Q: What does r2SCAN meta-GGA give for Na3Sr2Th3F18 in I-43m?
A: The calculated minimum direct band gap is 1.69 eV.

Q: What does r2SCAN meta-GGA give for TlAgMgCdSe4 in P2221?
A: The theoretical density is 5.60 g cm⁻³, the energy above the convex hull of competing phases is 11 meV per atom and the cohesive energy per atom is 2.90 eV per atom.